Calculated properties

- pyrite-type GeN2, (001) face, 7.0 Å film: DFT-LDA calculated smallest direct gap 1.618 eV
- orthorhombic RbSr2TaO5 (space group #71), (010) face, 12.5 Å film: HSE03+SOC calculated smallest direct gap 2.860 eV
- RbAuBr4 (space group P21/c), (001) surface, 13.1 Å film: HSE06 hybrid DFT calculated smallest direct gap 2.484 eV
- tetragonal CaCu2GeSe4 (space group #121): DFT (PBEsol) calculated smallest direct gap 0.644 eV
- trigonal Ge2Bi2Se5 (space group #164): evGW0@r²SCAN calculated smallest direct gap 0.617 eV
- BaZnOS (space group Pca21), (100) surface, 15.6 Å film: HSE06 hybrid DFT calculated smallest direct gap 3.124 eV
- Na4TlI5 (space group Immm), (010) surface, 9.9 Å film: HSE06 hybrid DFT calculated smallest direct gap 4.042 eV
- orthorhombic Rb2CuTaS4 (space group #70): HSE06 hybrid DFT calculated smallest direct gap 3.587 eV